First-principles data

With HISS, we obtain for the N–Bi complex (N<sub>i</sub>–Bi<sub>Si</sub>) in diamond cubic Si (space group Fd-3m) (net spin 1 μB at charge +1 and 0 μB at charge 0) a mass-weighted displacement ΔQ between the charge states (+1/0) of 4.47 amu^½ Å and a largest displacement of an atom between the charge states (+1/0) of 0.27 Å.